Computed values

LDA gives SrSnO3 in its perovskite form ((001) film at +3% biaxial strain, space group Pnma, pseudocubic axes a ≤ b) (remark: the same calculation in r2SCAN+rVV10 missed its lab check; r2SCAN+rVV10 missed a lab check of how strain shifts anatase's soft mode) a soft-mode wavenumber along a of 147 cm⁻¹, a frequency of the b-polarised soft phonon of 147 cm⁻¹, a frequency of the soft mode polarized along c of 133 cm⁻¹, a soft-mode share of the a-axis lattice permittivity of 0.16, a soft-mode fraction of the ionic dielectric constant along b of 0.16 and a Δε_soft/ε_ion along c of 0.44.
PBEsol predicts that PrScO3 in its perovskite form (stress-free, space group Pnma, pseudocubic axes a ≤ b ≤ c) (remark: the same calculation in r2SCAN+rVV10 missed its lab check) has a soft-mode wavenumber along a of 151 cm⁻¹, a frequency of the b-polarised soft phonon of 168 cm⁻¹, a frequency of the soft mode polarized along c of 168 cm⁻¹, a soft-mode share of the a-axis lattice permittivity of 0.51, a soft-mode fraction of the ionic dielectric constant along b of 0.28 and a Δε_soft/ε_ion along c of 0.28.
LDA predicts that an anatase TiO2 supercell of 8 formula units with 1 Al and 1 V substituting for Ti (lowest arrangement found, stress-free, space group P-42m, the ideal anatase cell's axes a ≤ b) (remark: the same calculation in r2SCAN+rVV10 missed its lab check; functionals disagree on whether it's polar) has a soft-mode wavenumber along a of 57 cm⁻¹, a frequency of the b-polarised soft phonon of 57 cm⁻¹, a frequency of the soft mode polarized along c of 221 cm⁻¹, a soft-mode share of the a-axis lattice permittivity of 0.26, a soft-mode fraction of the ionic dielectric constant along b of 0.26 and a Δε_soft/ε_ion along c of 0.17.
r²SCAN+rVV10 predicts that RP Ca2SnO4 (stress-free, space group Pbca, the ideal Ruddlesden-Popper cell's axes a ≤ b) (remark: this method missed its lab check) has a soft-mode wavenumber along a of 248 cm⁻¹, a frequency of the b-polarised soft phonon of 248 cm⁻¹, a frequency of the soft mode polarized along c of 210 cm⁻¹, a soft-mode share of the a-axis lattice permittivity of 0.12, a soft-mode fraction of the ionic dielectric constant along b of 0.12 and a Δε_soft/ε_ion along c of 0.27.
r²SCAN+rVV10 predicts that perovskite SrTiO3 with 1 Mg and 2 Ta both substituting for Ti per 4 formula units (lowest arrangement found, stress-free, space group P-1, pseudocubic axes a ≤ b ≤ c) (remark: this method missed its lab check; its symmetry isn't settled; omits the quantum motion that keeps real SrTiO3 non-polar) has a soft-mode wavenumber along a of 61 cm⁻¹, a frequency of the b-polarised soft phonon of 73 cm⁻¹, a frequency of the soft mode polarized along c of 61 cm⁻¹, a soft-mode share of the a-axis lattice permittivity of 0.60, a soft-mode fraction of the ionic dielectric constant along b of 0.83 and a Δε_soft/ε_ion along c of 0.23.
PBEsol predicts that perovskite SrTiO3 with 1 Sc for Ti and 1 F for O in 4 formula units (lowest arrangement found, stress-free, space group P1, pseudocubic axes a ≤ b ≤ c) (remark: the same calculation in r2SCAN+rVV10 missed its lab check; functionals disagree on how polar it is; the cell is polar, so this may be a frozen ferroelectric's response; omits the quantum motion that keeps real SrTiO3 non-polar) has a soft-mode wavenumber along a of 95 cm⁻¹, a frequency of the b-polarised soft phonon of 103 cm⁻¹, a frequency of the soft mode polarized along c of 136 cm⁻¹, a soft-mode share of the a-axis lattice permittivity of 0.46, a soft-mode fraction of the ionic dielectric constant along b of 0.23 and a Δε_soft/ε_ion along c of 0.48.
PBEsol gives rutile TiO2 with 4 F for O and 1 Ti vacancy in 16 formula units (lowest arrangement found, stress-free, space group P1, the ideal rutile cell's axes a ≤ b) (remark: the same calculation in r2SCAN+rVV10 missed its lab check; the cell is polar, so this may be a frozen ferroelectric's response; undoped rutile TiO2 comes out much too soft) a soft-mode wavenumber along a of 53 cm⁻¹, a frequency of the b-polarised soft phonon of 53 cm⁻¹, a frequency of the soft mode polarized along c of 53 cm⁻¹, a soft-mode share of the a-axis lattice permittivity of 0.29, a soft-mode fraction of the ionic dielectric constant along b of 0.47 and a Δε_soft/ε_ion along c of 0.10.
LDA predicts that rutile-structured TiO2 with Al-for-Ti and F-for-O substitutions (1 and 1, respectively, per 8-f.u. supercell) (lowest arrangement found, (110) film at 0% biaxial strain, space group Cm, the ideal rutile cell's axes a ≤ b) (remark: the same calculation in r2SCAN+rVV10 missed its lab check; the cell is polar, so this may be a frozen ferroelectric's response; r2SCAN+rVV10 missed a lab check of how strain shifts anatase's soft mode; undoped rutile TiO2 comes out much too soft) has a soft-mode wavenumber along a of 67 cm⁻¹, a frequency of the b-polarised soft phonon of 67 cm⁻¹, a frequency of the soft mode polarized along c of 122 cm⁻¹, a soft-mode share of the a-axis lattice permittivity of 0.19, a soft-mode fraction of the ionic dielectric constant along b of 0.19 and a Δε_soft/ε_ion along c of 0.62.
r²SCAN+rVV10 gives RP Sr3Hf2O7 ((001) film at +2% biaxial strain, space group Cmc21, the ideal Ruddlesden-Popper cell's axes a ≤ b) (remark: this method missed its lab check; the cell is polar, so this may be a frozen ferroelectric's response; r2SCAN+rVV10 missed a lab check of how strain shifts anatase's soft mode) a soft-mode wavenumber along a of 88 cm⁻¹, a frequency of the b-polarised soft phonon of 88 cm⁻¹, a frequency of the soft mode polarized along c of 142 cm⁻¹, a soft-mode share of the a-axis lattice permittivity of 0.46, a soft-mode fraction of the ionic dielectric constant along b of 0.46 and a Δε_soft/ε_ion along c of 0.22.
PBEsol gives a rutile TiO2 supercell (8 formula units) with 1 Hf substituting for Ti ((001) film at +2% biaxial strain, space group P1, the ideal rutile cell's axes a ≤ b) (remark: the same calculation in r2SCAN+rVV10 missed its lab check; functionals disagree on how polar it is; the cell is polar, so this may be a frozen ferroelectric's response; r2SCAN+rVV10 missed a lab check of how strain shifts anatase's soft mode; undoped rutile TiO2 comes out much too soft) a soft-mode wavenumber along a of 31 cm⁻¹, a frequency of the b-polarised soft phonon of 31 cm⁻¹, a frequency of the soft mode polarized along c of 84 cm⁻¹, a soft-mode share of the a-axis lattice permittivity of 0.42, a soft-mode fraction of the ionic dielectric constant along b of 0.56 and a Δε_soft/ε_ion along c of 0.44.
r²SCAN+rVV10 predicts that perovskite LaYO3 (stress-free, space group Pnma, pseudocubic axes a ≤ b ≤ c) (remark: this method missed its lab check) has a soft-mode wavenumber along a of 77 cm⁻¹, a frequency of the b-polarised soft phonon of 77 cm⁻¹, a frequency of the soft mode polarized along c of 67 cm⁻¹, a soft-mode share of the a-axis lattice permittivity of 0.10, a soft-mode fraction of the ionic dielectric constant along b of 0.10 and a Δε_soft/ε_ion along c of 0.80.
PBEsol predicts that anatase TiO2 ((100) film at -0.5% biaxial strain, space group Imma, the ideal anatase cell's axes) (remark: the same calculation in r2SCAN+rVV10 missed its lab check; r2SCAN+rVV10 missed a lab check of how strain shifts anatase's soft mode) has a soft-mode wavenumber along a of 215 cm⁻¹, a frequency of the b-polarised soft phonon of 237 cm⁻¹, a frequency of the soft mode polarized along c of 331 cm⁻¹, a soft-mode share of the a-axis lattice permittivity of 0.84, a soft-mode fraction of the ionic dielectric constant along b of 0.78 and a Δε_soft/ε_ion along c of 1.
r²SCAN+rVV10 predicts that the rutile phase of TiO2 ((001) film clamped to the lattice of MoO2, space group I-4, the ideal rutile cell's axes a ≤ b) (remark: this method missed its lab check; r2SCAN+rVV10 missed a lab check of how strain shifts anatase's soft mode; undoped rutile TiO2 comes out much too soft) has a soft-mode wavenumber along a of 133 cm⁻¹, a frequency of the b-polarised soft phonon of 133 cm⁻¹, a frequency of the soft mode polarized along c of 199 cm⁻¹, a soft-mode share of the a-axis lattice permittivity of 0.51, a soft-mode fraction of the ionic dielectric constant along b of 0.51 and a Δε_soft/ε_ion along c of 0.67.
PBEsol gives rutile TiO2 with 1 O replaced by N and 1 by F in a supercell of 16 formula units (lowest arrangement found, stress-free, space group Fmm2, the ideal rutile cell's axes a ≤ b) (remark: the same calculation in r2SCAN+rVV10 missed its lab check; functionals disagree on how polar it is; the cell is polar, so this may be a frozen ferroelectric's response; undoped rutile TiO2 comes out much too soft) a soft-mode wavenumber along a of 76 cm⁻¹, a frequency of the b-polarised soft phonon of 76 cm⁻¹, a frequency of the soft mode polarized along c of 37 cm⁻¹, a soft-mode share of the a-axis lattice permittivity of 0.14, a soft-mode fraction of the ionic dielectric constant along b of 0.14 and a Δε_soft/ε_ion along c of 0.73.
PBEsol gives a (110)-oriented TiO2/ZrO2 superlattice in the rutile structure (2 and 1 cation planes in turn, stress-free, space group P-1, the ideal rutile cell's axes a ≤ b) (remark: the same calculation in r2SCAN+rVV10 missed its lab check; the rutile cell can't hold a distortion that may lower it; undoped rutile TiO2 comes out much too soft) a soft-mode wavenumber along a of 143 cm⁻¹, a frequency of the b-polarised soft phonon of 143 cm⁻¹, a frequency of the soft mode polarized along c of 89 cm⁻¹, a soft-mode share of the a-axis lattice permittivity of 0.46, a soft-mode fraction of the ionic dielectric constant along b of 0.56 and a Δε_soft/ε_ion along c of 0.15.
LDA gives rutile-type TiO2 with 2 substitutional B on the Ti sublattice and 1 vacancy on the O sublattice per 12-formula-unit cell (lowest arrangement found, stress-free, space group P1, the ideal rutile cell's axes a ≤ b) (remark: the same calculation in r2SCAN+rVV10 missed its lab check; the rutile cell is partly reconstructed; the rutile cell can't hold a distortion that may lower it; the cell is polar, so this may be a frozen ferroelectric's response; undoped rutile TiO2 comes out much too soft) a soft-mode wavenumber along a of 88 cm⁻¹, a frequency of the b-polarised soft phonon of 142 cm⁻¹, a frequency of the soft mode polarized along c of 131 cm⁻¹, a soft-mode share of the a-axis lattice permittivity of 0.10, a soft-mode fraction of the ionic dielectric constant along b of 0.12 and a Δε_soft/ε_ion along c of 0.12.
r²SCAN+rVV10 predicts that rutile-type TiO2 with 2 substitutional Ga on the Ti sublattice and 1 vacancy on the O sublattice per 8-formula-unit cell (lowest arrangement found, (101) film clamped to the lattice of MoO2, space group P1, the ideal rutile cell's axes) (remark: this method missed its lab check; for one orientation of the dopants; r2SCAN+rVV10 missed a lab check of how strain shifts anatase's soft mode; undoped rutile TiO2 comes out much too soft) has a soft-mode wavenumber along a of 75 cm⁻¹, a frequency of the b-polarised soft phonon of 75 cm⁻¹, a frequency of the soft mode polarized along c of 130 cm⁻¹, a soft-mode share of the a-axis lattice permittivity of 0.14, a soft-mode fraction of the ionic dielectric constant along b of 0.13 and a Δε_soft/ε_ion along c of 0.37.
PBEsol predicts that rutile-type TiO2 with 2 substitutional In on the Ti sublattice and 1 vacancy on the O sublattice per 12-formula-unit cell (lowest arrangement found, stress-free, space group Pm, the ideal rutile cell's axes a ≤ b) (remark: the same calculation in r2SCAN+rVV10 missed its lab check; the rutile cell can't hold a distortion that may lower it; the cell is polar, so this may be a frozen ferroelectric's response; undoped rutile TiO2 comes out much too soft) has a soft-mode wavenumber along a of 192 cm⁻¹, a frequency of the b-polarised soft phonon of 192 cm⁻¹, a frequency of the soft mode polarized along c of 71 cm⁻¹, a soft-mode share of the a-axis lattice permittivity of 0.10, a soft-mode fraction of the ionic dielectric constant along b of 0.10 and a Δε_soft/ε_ion along c of 0.27.
LDA predicts that RP Ba2TiO4 ((001) film at -2% biaxial strain, space group I4/mmm, the ideal Ruddlesden-Popper cell's axes a ≤ b) (remark: the same calculation in r2SCAN+rVV10 missed its lab check; r2SCAN+rVV10 missed a lab check of how strain shifts anatase's soft mode) has a soft-mode wavenumber along a of 176 cm⁻¹, a frequency of the b-polarised soft phonon of 176 cm⁻¹, a frequency of the soft mode polarized along c of 190 cm⁻¹, a soft-mode share of the a-axis lattice permittivity of 0.62, a soft-mode fraction of the ionic dielectric constant along b of 0.62 and a Δε_soft/ε_ion along c of 0.53.
r²SCAN+rVV10 predicts that an anatase TiO2 supercell of 8 formula units with 2 Al and 2 Ta substituting for Ti (lowest arrangement found, stress-free, space group C222, the ideal anatase cell's axes a ≤ b) (remark: this method missed its lab check) has a soft-mode wavenumber along a of 226 cm⁻¹, a frequency of the b-polarised soft phonon of 226 cm⁻¹, a frequency of the soft mode polarized along c of 371 cm⁻¹, a soft-mode share of the a-axis lattice permittivity of 0.27, a soft-mode fraction of the ionic dielectric constant along b of 0.27 and a Δε_soft/ε_ion along c of 0.77.
LDA predicts that rutile TiO2 with 1 Ba for Ti and 2 F for O in 16 formula units (lowest arrangement found, stress-free, space group P1, the ideal rutile cell's axes a ≤ b) (remark: the same calculation in r2SCAN+rVV10 missed its lab check; the rutile cell is partly reconstructed; the rutile cell can't hold a distortion that may lower it; the cell is polar, so this may be a frozen ferroelectric's response; undoped rutile TiO2 comes out much too soft) has a soft-mode wavenumber along a of 153 cm⁻¹, a frequency of the b-polarised soft phonon of 66 cm⁻¹, a frequency of the soft mode polarized along c of 66 cm⁻¹, a soft-mode share of the a-axis lattice permittivity of 0.13, a soft-mode fraction of the ionic dielectric constant along b of 0.11 and a Δε_soft/ε_ion along c of 0.39.
PBEsol predicts that rutile-type TiO2 with 2 substitutional Al on the Ti sublattice and 1 vacancy on the O sublattice per 8-formula-unit cell (lowest arrangement found, (101) film strained 50% of the way to the lattice of RuO2, space group P1, the ideal rutile cell's axes) (remark: the same calculation in r2SCAN+rVV10 missed its lab check; r2SCAN+rVV10 missed a lab check of how strain shifts anatase's soft mode; undoped rutile TiO2 comes out much too soft) has a soft-mode wavenumber along a of 265 cm⁻¹, a frequency of the b-polarised soft phonon of 265 cm⁻¹, a frequency of the soft mode polarized along c of 128 cm⁻¹, a soft-mode share of the a-axis lattice permittivity of 0.18, a soft-mode fraction of the ionic dielectric constant along b of 0.15 and a Δε_soft/ε_ion along c of 0.36.
r²SCAN+rVV10 gives a (001)-oriented TiO2/SnO2 superlattice in the rutile structure (3 and 3 cation planes in turn, stress-free, space group Amm2, the ideal rutile cell's axes a ≤ b) (remark: this method missed its lab check; the cell is polar, so this may be a frozen ferroelectric's response; undoped rutile TiO2 comes out much too soft) a soft-mode wavenumber along a of 71 cm⁻¹, a frequency of the b-polarised soft phonon of 71 cm⁻¹, a frequency of the soft mode polarized along c of 144 cm⁻¹, a soft-mode share of the a-axis lattice permittivity of 0.47, a soft-mode fraction of the ionic dielectric constant along b of 0.47 and a Δε_soft/ε_ion along c of 0.11.
r²SCAN+rVV10 predicts that a (001)-oriented TiO2/HfO2 superlattice in the rutile structure (7 and 1 cation planes in turn, stress-free, space group Pmna, the ideal rutile cell's axes a ≤ b) (remark: this method missed its lab check; undoped rutile TiO2 comes out much too soft) has a soft-mode wavenumber along a of 51 cm⁻¹, a frequency of the b-polarised soft phonon of 51 cm⁻¹, a frequency of the soft mode polarized along c of 72 cm⁻¹, a soft-mode share of the a-axis lattice permittivity of 0.23, a soft-mode fraction of the ionic dielectric constant along b of 0.23 and a Δε_soft/ε_ion along c of 0.55.
LDA predicts that rutile TiO2 with 1 Sn for Ti in 8 formula units ((110) film at +2% biaxial strain, space group Cm, the ideal rutile cell's axes a ≤ b) (remark: the same calculation in r2SCAN+rVV10 missed its lab check; the cell is polar, so this may be a frozen ferroelectric's response; r2SCAN+rVV10 missed a lab check of how strain shifts anatase's soft mode; undoped rutile TiO2 comes out much too soft) has a soft-mode wavenumber along a of 42 cm⁻¹, a frequency of the b-polarised soft phonon of 42 cm⁻¹, a frequency of the soft mode polarized along c of 42 cm⁻¹, a soft-mode share of the a-axis lattice permittivity of 0.54, a soft-mode fraction of the ionic dielectric constant along b of 0.54 and a Δε_soft/ε_ion along c of 0.47.
r²SCAN+rVV10 gives perovskite CaHfO3 ((001) film at -3% biaxial strain, space group P21/m, pseudocubic axes a ≤ b) (remark: this method missed its lab check; r2SCAN+rVV10 missed a lab check of how strain shifts anatase's soft mode) a soft-mode wavenumber along a of 216 cm⁻¹, a frequency of the b-polarised soft phonon of 81 cm⁻¹, a frequency of the soft mode polarized along c of 112 cm⁻¹, a soft-mode share of the a-axis lattice permittivity of 0.11, a soft-mode fraction of the ionic dielectric constant along b of 0.16 and a Δε_soft/ε_ion along c of 0.21.
PBEsol gives a rutile TiO2 supercell (8 formula units) with 4 Ce substituting for Ti (one quasi-random cell, stress-free, space group P1, the ideal rutile cell's axes a ≤ b) (remark: the same calculation in r2SCAN+rVV10 missed its lab check; the rutile cell is partly reconstructed; the cell is polar, so this may be a frozen ferroelectric's response; undoped rutile TiO2 comes out much too soft) a soft-mode wavenumber along a of 182 cm⁻¹, a frequency of the b-polarised soft phonon of 250 cm⁻¹, a frequency of the soft mode polarized along c of 231 cm⁻¹, a soft-mode share of the a-axis lattice permittivity of 0.17, a soft-mode fraction of the ionic dielectric constant along b of 0.10 and a Δε_soft/ε_ion along c of 0.19.
r²SCAN+rVV10 gives rutile-type TiO2 with 2 substitutional Al on the Ti sublattice and 1 vacancy on the O sublattice per 16-formula-unit cell (lowest arrangement found, (110) film strained 50% of the way to the lattice of RuO2, space group Cm, the ideal rutile cell's axes a ≤ b) (remark: this method missed its lab check; the rutile cell can't hold a distortion that may lower it; for one orientation of the dopants; the cell is polar, so this may be a frozen ferroelectric's response; r2SCAN+rVV10 missed a lab check of how strain shifts anatase's soft mode; undoped rutile TiO2 comes out much too soft) a soft-mode wavenumber along a of 87 cm⁻¹, a frequency of the b-polarised soft phonon of 87 cm⁻¹, a frequency of the soft mode polarized along c of 105 cm⁻¹, a soft-mode share of the a-axis lattice permittivity of 0.31, a soft-mode fraction of the ionic dielectric constant along b of 0.31 and a Δε_soft/ε_ion along c of 0.23.
LDA gives rutile-type TiO2 with 2 substitutional Al on the Ti sublattice and 1 vacancy on the O sublattice per 8-formula-unit cell (lowest arrangement found, (110) film at +2% biaxial strain, space group Cm, the ideal rutile cell's axes a ≤ b) (remark: the same calculation in r2SCAN+rVV10 missed its lab check; the cell is polar, so this may be a frozen ferroelectric's response; r2SCAN+rVV10 missed a lab check of how strain shifts anatase's soft mode; undoped rutile TiO2 comes out much too soft) a soft-mode wavenumber along a of 113 cm⁻¹, a frequency of the b-polarised soft phonon of 113 cm⁻¹, a frequency of the soft mode polarized along c of 127 cm⁻¹, a soft-mode share of the a-axis lattice permittivity of 0.25, a soft-mode fraction of the ionic dielectric constant along b of 0.25 and a Δε_soft/ε_ion along c of 0.76.
r²SCAN+rVV10 gives rutile TiO2 with 3 Sn for Ti in 8 formula units (one quasi-random cell, stress-free, space group Imm2, the ideal rutile cell's axes a ≤ b) (remark: this method missed its lab check; functionals give different space groups; the cell is polar, so this may be a frozen ferroelectric's response; undoped rutile TiO2 comes out much too soft) a soft-mode wavenumber along a of 101 cm⁻¹, a frequency of the b-polarised soft phonon of 101 cm⁻¹, a frequency of the soft mode polarized along c of 293 cm⁻¹, a soft-mode share of the a-axis lattice permittivity of 0.11, a soft-mode fraction of the ionic dielectric constant along b of 0.11 and a Δε_soft/ε_ion along c of 0.54.
PBEsol predicts that a rutile TiO2 supercell (8 formula units) with 1 Hf substituting for Ti ((110) film clamped to the lattice of SnO2, space group P1, the ideal rutile cell's axes a ≤ b) (remark: the same calculation in r2SCAN+rVV10 missed its lab check; functionals give different space groups; for one orientation of the dopants; the cell is polar, so this may be a frozen ferroelectric's response; r2SCAN+rVV10 missed a lab check of how strain shifts anatase's soft mode; undoped rutile TiO2 comes out much too soft) has a soft-mode wavenumber along a of 159 cm⁻¹, a frequency of the b-polarised soft phonon of 180 cm⁻¹, a frequency of the soft mode polarized along c of 63 cm⁻¹, a soft-mode share of the a-axis lattice permittivity of 0.16, a soft-mode fraction of the ionic dielectric constant along b of 0.26 and a Δε_soft/ε_ion along c of 0.26.
PBEsol gives anatase-phase TiO2 in which tin replaces 6 of the titanium atoms in 8 formula units (one quasi-random cell, stress-free, space group C2/m, the ideal anatase cell's axes a ≤ b) (remark: the same calculation in r2SCAN+rVV10 missed its lab check) a soft-mode wavenumber along a of 239 cm⁻¹, a frequency of the b-polarised soft phonon of 250 cm⁻¹, a frequency of the soft mode polarized along c of 413 cm⁻¹, a soft-mode share of the a-axis lattice permittivity of 0.21, a soft-mode fraction of the ionic dielectric constant along b of 0.44 and a Δε_soft/ε_ion along c of 0.36.